Relaxed structures from a DFT study of ZrCl4 adsorbed on Cu(100), with half a layer of Cl in fourfold hollows (c(2×2))

They can include metastable forms and reference structures, such as a clean host or a free molecule. Learned potentials proposed many of the starting structures, and made any amorphous part.

A slab (Cl12Cu64Zr), relaxed in r2SCAN+rVV10 with the first 32 atoms held:
77
Lattice="10.07 0 0 0 10.07 0 0 0 28" pbc="T T F"
Cu 1.259 1.259 5
Cu 3.776 1.259 5
Cu 6.294 1.259 5
Cu 8.811 1.259 5
Cu 1.259 3.776 5
Cu 3.776 3.776 5
Cu 6.294 3.776 5
Cu 8.811 3.776 5
Cu 1.259 6.294 5
Cu 3.776 6.294 5
Cu 6.294 6.294 5
Cu 8.811 6.294 5
Cu 1.259 8.811 5
Cu 3.776 8.811 5
Cu 6.294 8.811 5
Cu 8.811 8.811 5
Cu 0 0 6.78
Cu 2.518 0 6.78
Cu 5.035 0 6.78
Cu 7.553 0 6.78
Cu 0 2.518 6.78
Cu 2.518 2.518 6.78
Cu 5.035 2.518 6.78
Cu 7.553 2.518 6.78
Cu 0 5.035 6.78
Cu 2.518 5.035 6.78
Cu 5.035 5.035 6.78
Cu 7.553 5.035 6.78
Cu 0 7.553 6.78
Cu 2.518 7.553 6.78
Cu 5.035 7.553 6.78
Cu 7.553 7.553 6.78
Cu 1.259 1.259 8.583
Cu 3.777 1.258 8.567
Cu 6.294 1.258 8.582
Cu 8.811 1.259 8.568
Cu 1.259 3.777 8.568
Cu 3.775 3.776 8.582
Cu 6.294 3.778 8.569
Cu 8.812 3.775 8.581
Cu 1.26 6.294 8.582
Cu 3.777 6.295 8.57
Cu 6.294 6.294 8.59
Cu 8.809 6.294 8.569
Cu 1.26 8.811 8.567
Cu 3.777 8.811 8.584
Cu 6.293 8.811 8.57
Cu 8.811 8.812 8.582
Cu 0.001 0.001 10.364
Cu 2.517 0.001 10.364
Cu 5.036 0 10.369
Cu 7.552 0 10.368
Cu -0.001 2.519 10.366
Cu 2.517 2.517 10.364
Cu 5.036 2.516 10.363
Cu 7.552 2.518 10.364
Cu 0 5.035 10.364
Cu 2.517 5.036 10.368
Cu 5.033 5.034 10.367
Cu 7.553 5.034 10.366
Cu 0.001 7.551 10.363
Cu 2.517 7.552 10.369
Cu 5.033 7.555 10.371
Cu 7.553 7.555 10.368
Cl 1.254 1.265 12.017
Cl 6.3 1.264 12.014
Cl 3.782 3.759 12.007
Cl 8.807 3.78 12.01
Cl 1.253 6.287 12.013
Cl 6.277 6.31 12.045
Cl 3.763 8.824 12.014
Cl 8.83 8.806 12.008
Cl 3.729 6.125 14.643
Cl 6.458 8.854 14.641
Cl 7.467 5.113 15.142
Zr 5.832 6.751 15.43
Cl 5.588 6.993 17.722

A slab (Cl12Cu64Zr), relaxed in r2SCAN+rVV10 with the first 32 atoms held:
77
Lattice="10.07 0 0 0 10.07 0 0 0 28" pbc="T T F"
Cu 1.259 1.259 5
Cu 3.776 1.259 5
Cu 6.294 1.259 5
Cu 8.811 1.259 5
Cu 1.259 3.776 5
Cu 3.776 3.776 5
Cu 6.294 3.776 5
Cu 8.811 3.776 5
Cu 1.259 6.294 5
Cu 3.776 6.294 5
Cu 6.294 6.294 5
Cu 8.811 6.294 5
Cu 1.259 8.811 5
Cu 3.776 8.811 5
Cu 6.294 8.811 5
Cu 8.811 8.811 5
Cu 0 0 6.78
Cu 2.518 0 6.78
Cu 5.035 0 6.78
Cu 7.553 0 6.78
Cu 0 2.518 6.78
Cu 2.518 2.518 6.78
Cu 5.035 2.518 6.78
Cu 7.553 2.518 6.78
Cu 0 5.035 6.78
Cu 2.518 5.035 6.78
Cu 5.035 5.035 6.78
Cu 7.553 5.035 6.78
Cu 0 7.553 6.78
Cu 2.518 7.553 6.78
Cu 5.035 7.553 6.78
Cu 7.553 7.553 6.78
Cu 1.26 1.259 8.581
Cu 3.776 1.26 8.568
Cu 6.293 1.258 8.581
Cu 8.812 1.261 8.569
Cu 1.258 3.777 8.57
Cu 3.776 3.777 8.583
Cu 6.296 3.777 8.569
Cu 8.812 3.777 8.59
Cu 1.259 6.294 8.584
Cu 3.776 6.293 8.567
Cu 6.294 6.295 8.581
Cu 8.812 6.293 8.57
Cu 1.258 8.81 8.567
Cu 3.777 8.812 8.583
Cu 6.295 8.811 8.568
Cu 8.812 8.811 8.583
Cu -0.001 -0.001 10.362
Cu 2.519 0 10.363
Cu 5.037 0.001 10.365
Cu 7.553 0.001 10.364
Cu 0.002 2.517 10.367
Cu 2.518 2.518 10.368
Cu 5.035 2.518 10.364
Cu 7.552 2.518 10.366
Cu 0.002 5.037 10.37
Cu 2.518 5.034 10.369
Cu 5.034 5.034 10.362
Cu 7.553 5.037 10.367
Cu -0.001 7.553 10.369
Cu 2.518 7.554 10.364
Cu 5.035 7.553 10.364
Cu 7.553 7.553 10.368
Cl 1.254 1.242 12.006
Cl 6.298 1.263 12.009
Cl 3.783 3.77 12.013
Cl 8.829 3.794 12.047
Cl 1.272 6.306 12.013
Cl 6.277 6.289 12.006
Cl 3.782 8.817 12.016
Cl 8.805 8.817 12.013
Cl 1.304 3.61 14.647
Cl 8.643 6.335 14.649
Cl 7.636 2.593 15.138
Zr 9.27 4.231 15.432
Cl 9.506 4.465 17.725

A slab (Cl12Cu64Zr), relaxed in r2SCAN+rVV10 with the first 32 atoms held:
77
Lattice="10.07 0 0 0 10.07 0 0 0 28" pbc="T T F"
Cu 1.259 1.259 5
Cu 3.776 1.259 5
Cu 6.294 1.259 5
Cu 8.811 1.259 5
Cu 1.259 3.776 5
Cu 3.776 3.776 5
Cu 6.294 3.776 5
Cu 8.811 3.776 5
Cu 1.259 6.294 5
Cu 3.776 6.294 5
Cu 6.294 6.294 5
Cu 8.811 6.294 5
Cu 1.259 8.811 5
Cu 3.776 8.811 5
Cu 6.294 8.811 5
Cu 8.811 8.811 5
Cu 0 0 6.78
Cu 2.518 0 6.78
Cu 5.035 0 6.78
Cu 7.553 0 6.78
Cu 0 2.518 6.78
Cu 2.518 2.518 6.78
Cu 5.035 2.518 6.78
Cu 7.553 2.518 6.78
Cu 0 5.035 6.78
Cu 2.518 5.035 6.78
Cu 5.035 5.035 6.78
Cu 7.553 5.035 6.78
Cu 0 7.553 6.78
Cu 2.518 7.553 6.78
Cu 5.035 7.553 6.78
Cu 7.553 7.553 6.78
Cu 1.26 1.259 8.583
Cu 3.777 1.26 8.57
Cu 6.294 1.259 8.589
Cu 8.81 1.259 8.569
Cu 1.26 3.776 8.568
Cu 3.777 3.776 8.584
Cu 6.293 3.776 8.57
Cu 8.812 3.777 8.582
Cu 1.259 6.294 8.583
Cu 3.777 6.293 8.568
Cu 6.294 6.293 8.583
Cu 8.811 6.294 8.568
Cu 1.259 8.812 8.568
Cu 3.776 8.812 8.582
Cu 6.294 8.813 8.569
Cu 8.813 8.81 8.581
Cu 0 0.001 10.364
Cu 2.518 0.001 10.368
Cu 5.034 0 10.367
Cu 7.553 0 10.366
Cu 0.001 2.516 10.363
Cu 2.518 2.516 10.369
Cu 5.034 2.519 10.37
Cu 7.553 2.519 10.367
Cu 0.001 5.036 10.364
Cu 2.517 5.036 10.365
Cu 5.036 5.035 10.369
Cu 7.552 5.035 10.368
Cu -0.001 7.553 10.366
Cu 2.517 7.552 10.364
Cu 5.037 7.551 10.363
Cu 7.552 7.553 10.364
Cl 1.254 1.252 12.014
Cl 6.278 1.275 12.046
Cl 3.764 3.788 12.013
Cl 8.829 3.771 12.007
Cl 1.254 6.299 12.016
Cl 6.301 6.299 12.013
Cl 3.782 8.794 12.006
Cl 8.808 8.815 12.01
Cl 6.457 3.824 14.648
Cl 3.743 1.081 14.653
Cl 7.489 0.093 15.148
Zr 5.842 1.719 15.439
Cl 5.601 1.962 17.731

A slab (Cl12Cu64Zr), relaxed in r2SCAN+rVV10 with the first 32 atoms held:
77
Lattice="10.07 0 0 0 10.07 0 0 0 28" pbc="T T F"
Cu 1.259 1.259 5
Cu 3.776 1.259 5
Cu 6.294 1.259 5
Cu 8.811 1.259 5
Cu 1.259 3.776 5
Cu 3.776 3.776 5
Cu 6.294 3.776 5
Cu 8.811 3.776 5
Cu 1.259 6.294 5
Cu 3.776 6.294 5
Cu 6.294 6.294 5
Cu 8.811 6.294 5
Cu 1.259 8.811 5
Cu 3.776 8.811 5
Cu 6.294 8.811 5
Cu 8.811 8.811 5
Cu 0 0 6.78
Cu 2.518 0 6.78
Cu 5.035 0 6.78
Cu 7.553 0 6.78
Cu 0 2.518 6.78
Cu 2.518 2.518 6.78
Cu 5.035 2.518 6.78
Cu 7.553 2.518 6.78
Cu 0 5.035 6.78
Cu 2.518 5.035 6.78
Cu 5.035 5.035 6.78
Cu 7.553 5.035 6.78
Cu 0 7.553 6.78
Cu 2.518 7.553 6.78
Cu 5.035 7.553 6.78
Cu 7.553 7.553 6.78
Cu 1.259 1.259 8.584
Cu 3.775 1.259 8.568
Cu 6.294 1.258 8.581
Cu 8.812 1.259 8.57
Cu 1.259 3.776 8.57
Cu 3.776 3.776 8.583
Cu 6.295 3.776 8.568
Cu 8.812 3.776 8.589
Cu 1.26 6.294 8.581
Cu 3.776 6.293 8.568
Cu 6.293 6.295 8.581
Cu 8.812 6.293 8.568
Cu 1.258 8.812 8.568
Cu 3.777 8.811 8.583
Cu 6.295 8.812 8.568
Cu 8.812 8.812 8.583
Cu 2.518 -0.001 10.365
Cu 5.034 -0.001 10.364
Cu 7.553 0 10.368
Cu 10.069 0 10.369
Cu 0.002 2.516 10.369
Cu 2.518 2.519 10.369
Cu 5.034 2.519 10.363
Cu 7.552 2.516 10.366
Cu 0.002 5.036 10.366
Cu 2.518 5.035 10.368
Cu 5.035 5.035 10.364
Cu 7.552 5.036 10.365
Cu -0.001 7.554 10.363
Cu 2.518 7.553 10.364
Cu 5.036 7.552 10.366
Cu 7.553 7.552 10.365
Cl 1.27 1.247 12.013
Cl 6.278 1.264 12.006
Cl 3.781 3.782 12.013
Cl 8.827 3.761 12.042
Cl 1.254 6.31 12.007
Cl 6.298 6.289 12.01
Cl 3.782 8.807 12.017
Cl 8.805 8.806 12.013
Cl 8.643 1.215 14.658
Cl 1.305 3.935 14.658
Cl 7.643 4.951 15.16
Zr 9.275 3.311 15.456
Cl 9.519 3.065 17.747

A slab (Cl12Cu64Zr), relaxed in rev-vdW-DF2 with the first 32 atoms held:
77
Lattice="10.204 0 0 0 10.204 0 0 0 28.3724" pbc="T T F"
Cu 1.276 1.276 5.066
Cu 3.826 1.276 5.066
Cu 6.378 1.276 5.066
Cu 8.928 1.276 5.066
Cu 1.276 3.826 5.066
Cu 3.826 3.826 5.066
Cu 6.378 3.826 5.066
Cu 8.928 3.826 5.066
Cu 1.276 6.378 5.066
Cu 3.826 6.378 5.066
Cu 6.378 6.378 5.066
Cu 8.928 6.378 5.066
Cu 1.276 8.928 5.066
Cu 3.826 8.928 5.066
Cu 6.378 8.928 5.066
Cu 8.928 8.928 5.066
Cu 0 0 6.87
Cu 2.551 0 6.87
Cu 5.102 0 6.87
Cu 7.653 0 6.87
Cu 0 2.551 6.87
Cu 2.551 2.551 6.87
Cu 5.102 2.551 6.87
Cu 7.653 2.551 6.87
Cu 0 5.102 6.87
Cu 2.551 5.102 6.87
Cu 5.102 5.102 6.87
Cu 7.653 5.102 6.87
Cu 0 7.653 6.87
Cu 2.551 7.653 6.87
Cu 5.102 7.653 6.87
Cu 7.653 7.653 6.87
Cu 1.275 1.276 8.693
Cu 3.827 1.275 8.678
Cu 6.377 1.275 8.693
Cu 8.928 1.276 8.679
Cu 1.276 3.827 8.679
Cu 3.825 3.826 8.692
Cu 6.377 3.827 8.679
Cu 8.93 3.825 8.692
Cu 1.276 6.378 8.693
Cu 3.826 6.378 8.68
Cu 6.378 6.378 8.696
Cu 8.928 6.378 8.679
Cu 1.276 8.928 8.678
Cu 3.826 8.929 8.693
Cu 6.377 8.929 8.68
Cu 8.929 8.93 8.692
Cu 0 0.001 10.492
Cu 2.55 0.002 10.492
Cu 5.103 0.001 10.496
Cu 7.652 0 10.496
Cu 2.55 2.551 10.492
Cu 5.103 2.55 10.492
Cu 7.652 2.551 10.494
Cu 10.203 2.552 10.494
Cu 0 5.102 10.492
Cu 2.551 5.103 10.495
Cu 5.1 5.101 10.492
Cu 7.654 5.101 10.491
Cu 0.001 7.652 10.491
Cu 2.551 7.652 10.496
Cu 5.099 7.656 10.494
Cu 7.653 7.655 10.492
Cl 1.268 1.281 12.16
Cl 6.383 1.28 12.159
Cl 3.831 3.81 12.152
Cl 8.923 3.832 12.155
Cl 1.268 6.372 12.156
Cl 6.358 6.392 12.171
Cl 3.813 8.943 12.155
Cl 8.943 8.923 12.151
Cl 3.762 6.242 14.839
Cl 6.542 8.904 14.865
Cl 7.449 5.152 15.347
Zr 5.857 6.827 15.684
Cl 5.605 7.065 17.982

A slab (Cl12Cu64Zr), relaxed in vdW-DF2 with the first 32 atoms held:
77
Lattice="10.6168 0 0 0 10.6168 0 0 0 29.5204" pbc="T T F"
Cu 1.327 1.327 5.272
Cu 3.981 1.327 5.272
Cu 6.636 1.327 5.272
Cu 9.289 1.327 5.272
Cu 1.327 3.981 5.272
Cu 3.981 3.981 5.272
Cu 6.636 3.981 5.272
Cu 9.289 3.981 5.272
Cu 1.327 6.636 5.272
Cu 3.981 6.636 5.272
Cu 6.636 6.636 5.272
Cu 9.289 6.636 5.272
Cu 1.327 9.289 5.272
Cu 3.981 9.289 5.272
Cu 6.636 9.289 5.272
Cu 9.289 9.289 5.272
Cu 0 0 7.148
Cu 2.655 0 7.148
Cu 5.308 0 7.148
Cu 7.963 0 7.148
Cu 0 2.655 7.148
Cu 2.655 2.655 7.148
Cu 5.308 2.655 7.148
Cu 7.963 2.655 7.148
Cu 0 5.308 7.148
Cu 2.655 5.308 7.148
Cu 5.308 5.308 7.148
Cu 7.963 5.308 7.148
Cu 0 7.963 7.148
Cu 2.655 7.963 7.148
Cu 5.308 7.963 7.148
Cu 7.963 7.963 7.148
Cu 1.328 1.326 9.044
Cu 3.982 1.328 9.041
Cu 6.634 1.327 9.044
Cu 9.288 1.328 9.041
Cu 1.327 3.984 9.041
Cu 3.979 3.98 9.041
Cu 6.635 3.979 9.039
Cu 9.294 3.977 9.041
Cu 1.327 6.637 9.044
Cu 3.979 6.636 9.04
Cu 6.639 6.633 9.041
Cu 9.292 6.637 9.039
Cu 1.327 9.29 9.041
Cu 3.982 9.289 9.041
Cu 6.635 9.293 9.04
Cu 9.291 9.293 9.041
Cu 0.001 0.003 10.907
Cu 2.647 0.008 10.903
Cu 7.96 0 10.909
Cu 2.654 2.655 10.907
Cu 5.308 2.653 10.906
Cu 7.965 2.654 10.909
Cu 10.61 2.661 10.906
Cu 0.003 5.309 10.909
Cu 2.655 5.312 10.909
Cu 5.308 5.306 10.897
Cu 7.962 5.309 10.893
Cu 0.002 7.964 10.906
Cu 2.658 7.963 10.911
Cu 5.301 7.971 10.895
Cu 7.968 7.966 10.897
Cu 5.31 10.616 10.911
Cl 6.65 1.337 12.649
Cl 3.995 3.969 12.643
Cl 9.242 4.041 12.649
Cl 1.329 6.632 12.649
Cl 6.58 6.702 12.645
Cl 9.313 9.287 12.643
Cl 3.924 9.358 12.647
Cl 1.278 1.387 12.652
Cl 3.984 6.535 15.36
Cl 6.744 9.302 15.358
Cl 7.752 5.538 15.891
Zr 6.09 7.195 16.228
Cl 5.829 7.457 18.559
